compound  symmetry  case  functional  remark  result
α-quartz silicon dioxide  P3$_{2}$21, no. 154  $\mathrm{C_{O}}$-$\mathrm{K_{i}}$ associate, M$_{tot}$ = 2 μ_B at q = +1, M$_{tot}$ = 1 μ_B at q = 0, metastable state at q = 0  r²SCAN  the carrier changes its orbital on the way; such barriers missed their lab check, and real ones can be far lower  nonradiative electron capture barrier in the Marcus approximation, charge state +1 before capture 0.96 eV; hole capture barrier E$_{b}$ (classical, CCD, initial charge state q = 0) 0.95 eV; activation barrier for capture of a hole at charge 0, Marcus model 0.86 eV
β-Si3N4  P63/m  P on Si's site next to a vacancy of N, on the N site with 3 Si neighbours at a mean 1.74 Å, net spin 1 μB at charge -1 and 0 μB at charge -2  HISS  one charge is never the lowest (negative U); other motions may carry the capture; the carrier changes its orbital on the way; such barriers missed their lab check, and real ones can be far lower  activation barrier for capture of a hole at charge -2, Marcus model 1.80 eV
monoclinic HfO2  P21/c  C on O's site next to Sn on Hf's site, on the O site with 4 Hf neighbours at a mean 2.20 Å, net spin 2 μB at charge 0 and 1 μB at charge -1, in a metastable form at charge 0  r²SCAN  one charge is never the lowest (negative U); the host also self-traps holes; such barriers missed their lab check, and real ones can be far lower  activation barrier for capture of a hole at charge -1, Marcus model 0.24 eV
anatase titania  -  $\mathrm{N_{O}}$ defect, M$_{tot}$ = 1 μ_B at q = +2, M$_{tot}$ = 0 μ_B at q = +1, metastable state at q = +2  HSE  one charge is never the lowest (negative U); the host also self-traps holes; such barriers missed their lab check, and real ones can be far lower  activation barrier for capture of a hole at charge +1, Marcus model 0.27 eV
4H-silicon carbide  -  $\mathrm{Ti_{Si}}$-$\mathrm{V_{Si}}$ associate, Si_h–Si_k site pair, M(q = -2) = 2 μ_B, M(q = -3) = 1 μ_B  DD-r²SCAN  such barriers missed their lab check, and real ones can be far lower  nonradiative electron capture barrier in the Marcus approximation, charge state -2 before capture 0.06 eV
cubic indium(III) oxide  -  $\mathrm{Se_{O}}$ defect, total magnetic moment 1 μB for q = +1 and 0 μB for q = 0  DD-r²SCAN  one charge is never the lowest (negative U); the host also self-traps holes; such barriers missed their lab check, and real ones can be far lower  activation barrier for capture of a hole at charge 0, Marcus model 0.09 eV
monoclinic zirconium dioxide  P2$_{1}$/c, no. 14  $\mathrm{As_{O}}$ defect, at the O site with 3 Zr neighbors (average distance 2.09 Å), spin moment 0 μB in the +1 charge state and 1 μB in the 0 charge state, with the +1 charge state in a metastable structure  DD-r²SCAN  it has rearranged away from the named sites; a lower electronic state was found; one charge is never the lowest (negative U); the carrier changes its orbital on the way; such barriers missed their lab check, and real ones can be far lower  nonradiative electron capture barrier in the Marcus approximation, charge state +1 before capture 0.01 eV
wurtzite ZnO  P63mc  Ir on Zn's site, net spin 0 μB at charge +3 and 1 μB at charge +2  HSE  such barriers missed their lab check, and real ones can be far lower  nonradiative electron capture barrier in the Marcus approximation, charge state +3 before capture 0.10 eV; hole capture barrier E$_{b}$ (classical, CCD, initial charge state q = +2) 0.04 eV; activation barrier for capture of a hole at charge +2, Marcus model 0.04 eV
diamond cubic Si  Fd-3m  N on Si's site next to interstitial Ni, net spin 0 μB at charge +1 and 1 μB at charge 0, in a metastable form at charge 0  r²SCAN  other motions may carry the capture; such barriers missed their lab check, and real ones can be far lower  nonradiative electron capture barrier in the Marcus approximation, charge state +1 before capture 0.23 eV
corundum (aluminum oxide)  -  $\mathrm{Mg_{Al}}$-$\mathrm{H_{i}}$ associate, total magnetic moment 2 μB for q = +2 and 1 μB for q = +1  r²SCAN  it has rearranged away from the named sites; one charge is never the lowest (negative U); one charge would lose its carrier to a band; from an extrapolated curve; such barriers missed their lab check, and real ones can be far lower  activation barrier for capture of a hole at charge +1, Marcus model 0.26 eV
hexagonal La2O3  P-3m1  C on O's site, net spin 0 μB at charge +6 and 1 μB at charge +5, in a metastable form at charge +5  DD-r²SCAN  it has rearranged away from the named sites; one charge is never the lowest (negative U); an unsure charge correction; one vibration describes it poorly; such barriers missed their lab check, and real ones can be far lower  nonradiative electron capture barrier in the Marcus approximation, charge state +6 before capture 0.41 eV
β-gallium(III) oxide  -  $\mathrm{N_{O}}$-$\mathrm{V_{O}}$ associate, 3-fold Ga-coordinated O site (mean distance 1.91 Å) and 4-fold Ga-coordinated O site (mean distance 2.01 Å), total magnetic moment 0 μB for q = +1 and 1 μB for q = 0, metastable configuration for q = +1  DD-r²SCAN  one charge is never the lowest (negative U); one vibration describes it poorly; the host also self-traps holes; from an extrapolated curve; such barriers missed their lab check, and real ones can be far lower  activation barrier for capture of a hole at charge 0, Marcus model 0.45 eV
wurtzite gallium(III) nitride  P6$_{3}$mc, no. 186  $\mathrm{Zn_{Ga}}$-$\mathrm{V_{Ga}}$ associate, M$_{tot}$ = 2 μ_B at q = -2, M$_{tot}$ = 1 μ_B at q = -3, metastable state at q = -3  r²SCAN  the pair isn't bound at some charges; such barriers missed their lab check, and real ones can be far lower  nonradiative electron capture barrier in the Marcus approximation, charge state -2 before capture 0.02 eV; activation barrier for capture of a hole at charge -3, Marcus model 0.96 eV
bixbyite yttria  -  $\mathrm{Cu_{Y}}$ defect, at the Y site with 6 O neighbors (average distance 2.28 Å), spin moment 2 μB in the 0 charge state and 1 μB in the -1 charge state, with the -1 charge state in a metastable structure  DD-r²SCAN  the host also self-traps holes; such barriers missed their lab check, and real ones can be far lower  activation barrier for capture of a hole at charge -1, Marcus model 0.16 eV
MgO  Fm-3m  Pt on Mg's site, net spin 2 μB at charge 0 and 1 μB at charge -1  DD-r²SCAN  such barriers missed their lab check, and real ones can be far lower  nonradiative electron capture barrier in the Marcus approximation, charge state 0 before capture 0.16 eV